## monoclinic LaNa3Sb2 (P21/m)
HSE results
computed minimum direct energy gap: 1.50 eV

## CaY2O4 (Cmc21)
HSE results
computed minimum direct energy gap: 4.86 eV

## monoclinic NiSeS (Pc)
HSE results
computed minimum direct energy gap: 1.37 eV

## orthorhombic Dy2CaBaSe4S (Cmcm)
GGA-PBE results
remark: 4f levels left out
computed minimum direct energy gap: 1.66 eV

## monoclinic TaRuNa2O6 (P21/c)
r²SCAN+rVV10 results
computed minimum direct energy gap: 0.51 eV

## cubic SnRb2H6 (Fm-3m)
HSE results
computed minimum direct energy gap: 2.80 eV

## tetragonal Hf2N2Te (I4/mmm)
HSE results
computed minimum direct energy gap: 1.86 eV

## monoclinic Fe2K2Cs5F11 (Cm)
r²SCAN+U results
computed minimum direct energy gap: 3.17 eV

## rhombohedral AlLi2NaH6 (R-3)
r²SCAN results
computed minimum direct energy gap: 3.97 eV

## tetragonal TcTlO4 (I41/amd)
HSE results
computed minimum direct energy gap: 3.27 eV

## monoclinic AgBS3 (P21/c)
HSE results
computed minimum direct energy gap: 2.52 eV

## Na4SrP2 (R-3m)
HSE results
computed minimum direct energy gap: 1.53 eV